Calculated properties

With r²SCAN, we obtain for Mg substituting for Al at the Σ3 (111)[1-10] symmetric tilt grain boundary in NiAl with the CsCl structure (1 solute atom per 0.57 nm²) (remark: not checked against measurements) an impurity segregation energy at the most favourable site with respect to a substitutional lattice site in bulk NiAl (negative = exothermic) of -0.33 eV.